Computed values

Within HSE, interstitial Ga near the interface of amorphous Al2O3 on amorphous InGaZn4O7 (1.0 Å into the amorphous InGaZn4O7 from interface 1, bonded to 5 O at charge +3, bonded to 3 O + 1 Zn at charge +1) (remark: one site in one model; one charge is only metastable; includes a wider rearrangement of the stack; the defect moves or rebonds away from this site; this method missed its lab check; includes rebonding) is found to have a 1D configuration coordinate offset ΔQ, charge states +3/+1 of 15.8 amu^½ Å.

Within rev-vdW-DF2//r2SCAN+rVV10, the reaction 2 N(surface) + 3 H2O(g) → 3 O(surface) + 2 NH3(g) on initially bare GaN(10-10), after replacing 2 N by 3 O at 3.0 places per nm² (0.99 nm² cell) (remark: not checked against measurements) is found to have an avg. reaction energy, zero to current coverage of -2.85 eV and an average ΔE of reaction over the coverage range from 2.0 per nm² to the present coverage of -2.54 eV.